Calculated properties

Task: estimate the DFT (PBEsol) result for orthorhombic TiVTa2O8 (Imm2).
Answer: excess enthalpy over a mechanical mixture of I41md TiTaO4 and I41md VTaO4 -7.840 meV per atom, Voigt-Reuss-Hill Poisson ratio ν_VRH 0.305, longitudinal sound speed in the polycrystalline material 6.993 km s⁻¹, S-wave velocity of the polycrystalline material 3.705 km s⁻¹ and θ_D from the mean sound velocity 554.3 K